FeCl2·2H2O (space group C2/m, no. 12), (001) slab, Cl termination above 2 H | r2SCAN+U+rVV10 | magnetic moment within the atomic spheres of the uppermost Fe atoms 3.42 μ_B
half-Heusler RhSbZr, vacancy on the antimony sublattice (V_Sb) | r2SCAN with HSE06 band edges | number of unpaired spins in charge state +1 0.00 | number of unpaired spins in charge state 0 1 | number of unpaired spins in charge state -2 3 | number of unpaired spins in charge state -3 2
GeTe4Y4 (space group C2/m, no. 12), tellurium on the germanium site (Te_Ge) | HSE06 (remark: further charges may be stable) | trap level Et − Ev (2+/+) 0.14 eV | trap depth Ec − Et (2+/+) 0.03 eV | trap level Et − Ev (+/0) 0.17 eV | trap depth Ec − Et (+/0) 0.00 eV
F2O3Te2 (space group P-1, no. 2), fluorine on the oxygen site (F_O), 2i position, fractional coordinates 0.14, 0.68, 0.07 | r2SCAN+rVV10 with HSE06 band edges (remark: further charges may be stable) | ZPL (h⁺ capture at q = -1) 3.23 eV | reorganisation energy λ for hole capture by a centre of charge -1 1.76 eV | mean energy of the phonons coupled to hole capture by a centre of charge -1 35 meV | Huang–Rhys factor (lower bound) for hole capture in the -1 charge state 50.3 | classical hole capture barrier from the configuration coordinate diagram (initial charge -1) 0.31 eV | luminescence band maximum for radiative capture of a hole by the defect with charge -1 1.47 eV
ScAl3N4 (space group Cm), N vacancy, site 2a at 0.3 0 0.29 | HSE06 (remark: further charges may be stable) | trap level Et − Ev (3+/2+) 1.52 eV | trap depth Ec − Et (3+/2+) 3.50 eV | trap level Et − Ev (2+/+) 1.85 eV | trap depth Ec − Et (2+/+) 3.17 eV | trap level Et − Ev (+/0) 3.96 eV | trap depth Ec − Et (+/0) 1.07 eV
antifluorite Na2Se, copper interstitial (Cu_i), in the growth regime where the defect forms most readily | r2SCAN+rVV10 with HSE06 band edges (remark: further charges may be stable) | defect formation energy ΔHD,q (q = +2, EF = EV) -0.25 eV | defect formation energy ΔHD,q (q = +1, EF = EV) 0.24 eV | defect formation energy ΔHD,q (q = -1, EF = EV) 5.60 eV
sulvanite Cu3S4V, neutral vacancy on the vanadium sublattice (v_V), μ_V at the V-rich limit | r²SCAN | formation energy without structural relaxation 6.56 eV | change in total magnetic moment 1 μ_B
CaO4Sr (space group C2, no. 5), (100) slab, half a layer of O termination above O, from the bulk band edges | r²SCAN | electron affinity (EA) 2.29 eV